Calculations on the aqueous conversion of [Ag(C2H4NO2)2]⁻ (distorted T-shaped, singlet, ligand bound by 2 amine N and 1 carboxyl O) to [Ag(C2H4NO2)2]⁻ (seesaw, singlet, ligand bound by 2 amine N and 2 carboxyl O) (ligand, in any protonation state: glycinate) with r2SCAN-D4/SMD//B3LYP-D4 with no outer waters (remark: not checked against measurements) yield a standard Gibbs energy change at 25 °C of 1.9 kJ/mol.

Calculations on the Bi monomer at an A step (square microfacet) on Os(0001) with transition-state theory on RPBE with r2SCAN+rVV10's prefactor (remark: the same calculation in r2SCAN+rVV10 missed its lab check on barriers) yield a rate per path of hopping along the step's foot (25 °C) of 2700 s⁻¹, a rate per path of hopping along the step's foot (100 °C) of 170000 s⁻¹, a rate per path of hopping along the step's foot (250 °C) of 1.9e+07 s⁻¹ and a rate per path of hopping along the step's foot (400 °C) of 2.6e+08 s⁻¹.

With r2SCAN on HSE06 geometries, we obtain for Y substituting for Ge in alpha-quartz germanium dioxide (charge +2, spin 3/2, about C1 symmetry, nucleus: O with 1 Ge at 1.83 Å and 1 Y at 2.27 Å, 2.92 Å from the atom with the most spin) (remark: a lower, rearranged state exists; a state with opposed spins is lower; the ground state is unsure) a quadrupole coupling eQVzz/h of ¹⁷O of -12.6 MHz and a net spin on the atom (in its Voronoi cell) of 0.795 electrons.

Calculations on polar orthorhombic (Pca21) HfO2 with Sc on 3.12% of the cation sites and P on 3.12% of the cation sites (zero stress, single Hf30ScPO64 SQS cell, homogeneous polarization switching with polar and spacer layers interchanged) with PBEsol (remark: the same calculation in r2SCAN+rVV10 missed its lab check; another path to the same state is lower; real films switch at far lower fields) yield an intrinsic coercive field from the path's steepest slope (forward) of 16.2 MV/cm and an intrinsic coercive field from the path's steepest slope (backward) of 21.1 MV/cm.

With r2SCAN+rVV10, we obtain for La substituting for Ge in ordered GeSe0.25S0.75 (P-1, No. 2) (ordered-alloy cell, site 2i, S coordination number 3, mean interatomic distance to these S atoms 2.44 Å) a distance from the La atom to its nearest neighbour, S (charge +1) of 2.90 Å and a displacement of the La atom from the lattice site (charge +1) of 0.59 Å.

Calculations on HF* + * → F* + H* on Pt(111), with * a surface site with rev-vdW-DF2 (remark: this method missed its lab check) yield an activation barrier from the adsorbed reactant of 0.75 eV and an energy of the transition state relative to the gas-phase reactant of 0.58 eV.

With PBEsol on HSE06 geometries, we obtain for a complex of Li substituting for Ga and Ti substituting for Ga in monoclinic gallium oxide (charge 0, spin 1/2, on the Ga site with 4 O at a mean 1.84 Å and the Ga site with 6 O at a mean 2.00 Å, about C1 symmetry, nucleus: Ga with 6 O at 1.92 to 2.08 Å, 2.01 Å from the atom with the most spin) (remark: the sign means little, as η is near 1) a quadrupole coupling eQVzz/h of ⁶⁹Ga of -6.91 MHz.

With r2SCAN on HSE06 geometries, we obtain for substitutional Be in cubic diamond (carbon) (charge -1, spin 1/2, about C3v symmetry, nucleus: Be with 4 C at 1.63 to 1.79 Å, part of the defect, 1.79 Å from the atom with the most spin) an isotropic ⁹Be hyperfine coupling a of 0.96 MHz, an axial ⁹Be hyperfine coupling b (A∥ = a + 2b) of -3.37 MHz, a quadrupole coupling eQVzz/h of ⁹Be of 1.88 MHz and a net spin on the atom (in its Voronoi cell) of 0.101 electrons.

With binary-encounter-Bethe (BEB) theory on G0W0 levels//ωB97X-D3(BJ), we obtain for gaseous ZnMe(vinyl) (name: methyl(vinyl)zinc) (remark: this method missed its lab check) a peak total electron-impact ionization cross section of 11.5 Å².

Calculations on an O atom (bonded to 1 In and 2 Ga at 1.89 to 2.10 Å) in amorphous oxide with a metal composition of In:Ga:Zn = 1:4:1 (quenched structure 4, no defects) with LAK on r2SCAN geometries (remark: such values missed their lab check; a learned potential made the glass) yield a quadrupole coupling C_Q of ¹⁷O of 4.02 MHz.

Calculations on Sc on Hf's site next to Zr on Hf's site in monoclinic HfO2 (P21/c) (charge 0, spin 1/2, about C1 symmetry, nucleus: Hf with 7 O at 2.04 to 2.23 Å, 2.23 Å from the atom with the most spin) with HSE06 yield a net spin on the atom (in its Voronoi cell) of -0.011 electrons, a net p spin on the atom (in its PAW sphere) of -0.001 electrons and a net d spin on the atom (in its PAW sphere) of -0.011 electrons.

Calculations on the reaction Cu(acac)* → Cu* + acac* on Al/Cu-terminated θ-CuAl2(101) (acac: acetylacetonate) with r2SCAN+rVV10//rev-vdW-DF2 (remark: this method puts whole depositions too far uphill) yield a reaction energy (each species adsorbed separately) of -0.20 eV.

With rev-vdW-DF2, we obtain for a bilayer of MoSiGeN4 (N-Si-N-Mo-N-Ge-N from the bottom) in AbBcBbA BcCaCcB stacking (anion positions in capital letters, lowest atomic plane first) (remark: not checked against measurements) an interlayer spacing between the facing atomic planes of 2.960 Å, an electrostatic potential step (vacuum above minus below) of -958.2 mV, an interlayer shear mode of rigid layers of 15.6 cm-1 and an interlayer breathing mode of rigid layers of 29.2 cm-1.

With rev-vdW-DF2, we obtain for the band of the symmetric N-H stretch of weakly hydrogen-bonded NH2 bonded to Si (3 modes per cell) at the reacting site before the step N-H* + Mo(NtBu)2(NMe2)2 → N-Mo(NtBu)2(NMe2)* + HNMe2 on β-Si3N4(0001) with 6.0 NH2 and 6.0 NH per nm² (1.5 nm² cell) (remark: not checked against measurements) an infrared intensity (per cell, field normal to the surface) of 0.0 km/mol.

With HSE06, we obtain for a complex of substitutional Si and the O interstitial in diamond-cubic germanium (at the measured lattice, charge 0, Cs symmetry, local vibrational mode: the highest of 4, shared by the defect's O and Si) a harmonic wavenumber (64-site cell, one k-point) of 1042 cm-1.

With PBEsol on HSE06 geometries, we obtain for a C dangling bond (backed by three Si) with added Cl (charge 0; 0.1 Å into the 4H-SiC from the interface at the C face (000-1) of 4H-SiC; nearest its centre are C at 0.9 Å, Cl at 0.9 Å and Si at 2.2 Å) in a stack of SiO2/4H-SiC structure with polar interfaces (remark: atoms' shifts narrowly missed their lab check; one small model of the interface) an initial-state C 1s binding-energy shift caused by the defect (one atom 3.2 Å from the defect's centre) of 0.07 eV, an initial-state O 1s binding-energy shift caused by the defect (one atom 3.2 Å from the defect's centre) of -0.17 eV, an initial-state Si 2p binding-energy shift caused by the defect (one atom 3.2 Å from the defect's centre) of -0.15 eV, an initial-state O 1s binding-energy shift caused by the defect (one atom 3.3 Å from the defect's centre) of -0.23 eV, an initial-state O 1s binding-energy shift caused by the defect (one atom 3.6 Å from the defect's centre) of -0.03 eV and an initial-state C 1s binding-energy shift caused by the defect (mean over 3 atoms 3.7 Å from the defect's centre) of 0.05 eV.

With r2SCAN with half a core hole, we obtain for an O atom (neighbours Ga at 1.83 Å (which has 4 O), Ga at 1.85 Å (4 O), Zn at 1.97 Å (4 O)) in a-GaZnO (Ga:Zn = 2:1) (melt-quench model no. 5, without defects, 1 eV smearing, energy calibration from the experimental ZnO peak position) (remark: such values missed their lab check; a learned potential made the glass) an onset of the O K-edge absorption (where the cross-section reaches 0.25 Mb) of 533.07 eV, a centroid of the O K-edge absorption (over 528 to 548 eV) of 539.20 eV and a peak energy of the O K-edge absorption (the only peak) of 538.0 eV.

Calculations on the reaction Si-N + H2 → Si-H + H-N of one molecule with one Si-N bond in amorphous Si4O5N2 (at one 1.71 Å bond picked as typical, with the attacked Si bonded to 1 O and 3 N, and the leaving N to 3 Si at angles of 113° and 119° to the bond, with the molecule beside it, before it reacts) with r2SCAN+rVV10 (remark: a learned potential made the glass) yield a distance from the attacked Si to the leaving N of 1.71 Å, a distance from the attacked Si to the molecule's attacking H of 3.85 Å, a distance from the molecule's attacking H to the transferred H of 0.74 Å and a distance from the leaving N to the transferred H of 3.47 Å.

With DD-r2SCAN, we obtain for a complex of Al substituting for Y and an O self-interstitial in C-type yttrium oxide (lowest-energy configuration for each charge state) (remark: not checked against measurements) a relaxation volume (charge 0) of -7.6 Å³, a slope of the formation energy with tensile biaxial strain in the (001) plane (charge 0, minimum over orientations) of 47 meV/%, a slope of the formation energy with tensile biaxial strain in the (001) plane (charge 0, maximum over orientations) of 91 meV/%, a slope of the formation energy with tensile strain under uniaxial stress along [110] (charge 0, minimum over orientations) of -2 meV/% and a slope of the formation energy with tensile strain under uniaxial stress along [110] (charge 0, maximum over orientations) of 58 meV/%.

Calculations on the elementary step *MoF5 → *MoF4 + *F on tetragonal-phase MoSi2(110) with mixed Mo/Si termination with RPBE//rev-vdW-DF2 (remark: it probably has a faster way to split) yield an activation barrier from the adsorbed reactant of 0.36 eV and an energy of the transition state relative to the gas-phase reactant of -1.77 eV.

With LAK on r2SCAN geometries, we obtain for a Zn atom (bonded to 4 O; to 3 O without the defect; 2.75 Å from the defect) at interstitial H (charge +1; as a hydroxyl; nearest metals Zn at 2.3 Å, Zn at 2.4 Å, Ga at 2.5 Å, Zn at 2.8 Å and Zn at 3.0 Å) in a-GaZnO (Ga:Zn = 1:2) (remark: such values missed their lab check; a learned potential made the glass) a quadrupole coupling C_Q of ⁶⁷Zn of 40.8 MHz.

Calculations on the reaction Al(CH3)3* → Al(CH3)2* + CH3* on Al-terminated RuAl(100) precovered with 2.5 (EtCp) per nm² (1.61 nm² surface supercell) with harmonic transition-state theory on RPBE//rev-vdW-DF2 (remark: the barrier may be far too high, as the path may not begin at the reactant's lowest pose; the saddle has no imaginary mode on a rigid slab; the layer rearranges into a higher form than its reference, and a lower one may exist; the search may have missed a lower arrangement of the layer; any barrier to entering the layer is left out) yield a log10 of the reaction probability per collision from the gas (300 °C, if the layer doesn't block it) of -27.3.

Calculations on an In atom (bonded to 6 O; 3.81 Å from the defect) at an O vacancy (charge +2; the missing O was bonded to 4 In; nearest metals In at 2.2 Å, In at 2.4 Å, In at 2.6 Å, In at 2.7 Å and In at 3.5 Å) in amorphous In-Ga oxide (In:Ga = 2:1) with LAK on r2SCAN geometries (remark: such values missed their lab check, which had only other elements; a learned potential made the glass) yield a quadrupole coupling C_Q of ¹¹⁵In of 206 MHz.

With rev-vdW-DF2, we obtain for an ordered monolayer of the carboxylic acid C8H8O2 (R-COOH → RCOO* + ½ H2, R = benzyl) on bare Mo(110) surface (remark: not checked against measurements; a small difference, which magnifies errors; at one density or more, a carboxylate has bent over, and binds through its carbon too) a reaction energy per added molecule (on going from 3.58 to 4.09 per nm², negative if favourable) of -2.6 eV and a reaction energy per added molecule (on going from 4.09 to 4.77 per nm², negative if favourable) of -2.5 eV.